First-principles data

ωB97X-D3(BJ) run on gaseous Ni(CO)3(py)⁻, doublet, anion of: tricarbonyl(pyridine)nickel finished: ZPVE = 2.994 eV
RPBE at r2SCAN's lattice run on monoclinic HfO2 in P21/c, Al on Hf's site next to interstitial H, charge -2, C1 symmetry finished: mean H–Hf distance (defect H to 2 Hf neighbours) = 2.080 Å, mean Al–O distance (defect Al to 2 O neighbours) = 1.892 Å
r²SCAN run on α-quartz silica in P3₂21, pair made of substitutional B on the Si site and substitutional F on the O site, defect charge of 0 finished: Bader partial charge q on one oxygen atom lying 1.8 Å from the defect center = -1.61 e, q_Bader(O) averaged over 2 atoms 1.9 Å from the defect center = -1.60 e, Bader partial charge q on one silicon atom lying 2.6 Å from the defect center = 3.24 e, Bader partial charge q on one silicon atom lying 3.0 Å from the defect center = 3.24 e, Bader partial charge q on one oxygen atom lying 3.1 Å from the defect center = -1.61 e, Bader partial charge q on one oxygen atom lying 3.2 Å from the defect center = -1.61 e
rev-vdW-DF2 run on BH₃* + Cl* -> BH₂* + HCl* on Co (0001) (remark: not checked against measurements) finished: reaction energy at infinite separation of the adsorbed species = 1.89 eV
r2SCAN+rVV10 run on Ta(NtBu)(NEt2)3 adsorbed on bare anatase TiO2(101), molecular adsorption, coverage 0.52 nm⁻² finished: deformation energy of the substrate = 0.97 eV, adsorbate distortion energy = 1.73 eV, interaction term of the adsorption energy, with adsorbate and surface in their deformed geometries = -4.40 eV, nonlocal dispersion contribution to the adsorption energy = -1.23 eV
r2SCAN+rVV10//rev-vdW-DF2 run on NH2NH adsorbed on Ir(211) (remark: the same calculation in rev-vdW-DF2 missed its lab check) finished: formation energy referenced to gas-phase NH₃ and H₂ = -0.01 eV
rev-vdW-DF2 run on titanium vacancy in free-standing single-layer TiS₃ (remark: the same atoms are lower as another defect; such values missed their lab check) finished: (0/-) level relative to the valence band maximum = 0.50 eV, (0/-) level's depth below the conduction band minimum = -0.20 eV, charge-state transition energy E(0/-1) on the absolute vacuum scale = -5.08 eV
r2SCAN with a full core hole run on amorphous InGaZnO4 (cooled at 3 K/ps), O atom (neighbours Zn at 1.94 Å (which has 4 O), In at 2.07 Å (6 O), In at 2.10 Å (6 O)), defect-free, quenched sample 3, 1 eV broadening, energy scale calibrated to ZnO's measured peak (remark: such values missed their lab check; a learned potential made the glass) finished: leading-edge position of the O K-edge XAS at σ_abs = 0.25 Mb = 531.46 eV, intensity-weighted mean energy of the O K-edge absorption (528–548 eV) = 538.23 eV, E_peak (O K-edge XAS, peak 1 of 4) = 533.2 eV, absorption peak position E_peak at the O K edge (peak 2 of 4) = 537.4 eV, oxygen K-edge NEXAFS peak position (3rd peak out of 4) = 539.8 eV, E_peak (O K-edge XAS, peak 4 of 4) = 544.4 eV
r²SCAN run on non-crystalline In-Ga-Zn oxide with In, Ga and Zn in a 4:2:3 molar ratio (remark: a learned potential made the glass; sensitive to soft modes) finished: ionic part of the static dielectric constant = 9.4
r2SCAN ΔSCF on r2SCAN+rVV10 geometries run on bare Si(100) p(2×2) surface with tilted dimers, surface Si atom (bonded to 3 Si, and to Si of the adsorbate; 0.4 Å below the adsorbate-free surface's top heavy atom; one of 2 alike) beside reacted SiCl2 (split into ClSi (on Si) and Cl (on Si)), 0.85 nm⁻² coverage (remark: its lab check passed, but had no case like this; other products may be lower) finished: BE(Si 2p3/2) relative to E_vac of the surface prior to adsorption (single-line experimental calibration) = 104.52 eV, binding energy offset of the silicon 2p3/2 photoemission peak from the substrate's own peak = 0.28 eV, initial-state contribution to the substrate-referenced silicon 2p3/2 binding-energy shift = 0.41 eV, Si 2p3/2 core-level shift from the substrate line (final-state part only) = -0.13 eV
RPBE run on cubic Au (gold) in Fm3̄m, under (111)[112̄] shear, all other stress components relaxed (remark: so low a stress is rough, and there may be a later peak) finished: τ_true at shear strain γ = 1.4% = 0.15 GPa, τ_true at shear strain γ = 3.5% = 0.33 GPa, τ_true at shear strain γ = 7% = 0.48 GPa, τ_true at shear strain γ = 8.8% = 0.51 GPa, τ_true at shear strain γ = 10.5% = 0.50 GPa, τ_true at shear strain γ = 14% = 0.45 GPa
ωB97X-D3(BJ) run on gaseous RhH(OAc)2⁺, doublet, cation of: bis(acetato)hydridorhodium finished: center-to-ligand Rh-H separation = 1.500 Å, length of the shortest bond between central Rh and ligand O = 1.986 Å, longest Rh–O distance from the central atom to a ligand = 1.992 Å, min ∠H-Rh-O = 82 deg, largest angle subtended at Rh by H and O = 101 deg, narrowest O–Rh–O angle = 65 deg
ωB97X-D3(BJ) run on gaseous Lu(OH)2⁺, singlet, cation of: dihydroxolutetium finished: Hirshfeld charge on Lu = 1.40 e, sum of the O and H Hirshfeld charges in each hydroxo ligand = -0.20 e
rev-vdW-DF2 run on I-transfer step from adsorbed SiI₄ to the Mo(321) surface, SiI₄* → SiI₃* + I* (remark: this method missed its lab check; it probably has a faster way to split; no saddle, as the path falls straight to the products; a reactant or product has no intact minimum; further bonds break past the saddle) finished: maximum energy along the proposed reaction path, relative to the gas-phase reactant = -5.27 eV
LAK on r2SCAN geometries run on amorphous multicomponent oxide with In, Ga and Zn cations in a mole ratio of 4:1:1, Zn atom (bonded to 4 O at 1.94 to 2.03 Å), pristine, quenched model 3 (remark: such values missed their lab check; a learned potential made the glass) finished: ⁶⁷Zn quadrupole coupling C_Q (eQV_zz/h) = 23.1 MHz
transition-state theory on optB88-vdW//r2SCAN+rVV10 run on NH₂/NH₃-terminated AlN(0001), with NH₂ on 3/4 and NH₃ on 1/4 of the topmost Al atoms, butanethiol adsorbed, 1.00 nm² periodic slab model (remark: not checked against measurements; the polar slab has an unscreened field) finished: Arrhenius desorption activation energy of the intact molecule at 250 °C = 0.55 eV, log10 of the rate coefficient for molecular desorption in s⁻¹ at 150 °C = 10.5, log10 of the rate coefficient for molecular desorption in s⁻¹ at 250 °C = 11.8, log10 of the rate coefficient for molecular desorption in s⁻¹ at 350 °C = 12.6, log10 of the rate coefficient for molecular desorption in s⁻¹ at 450 °C = 13.2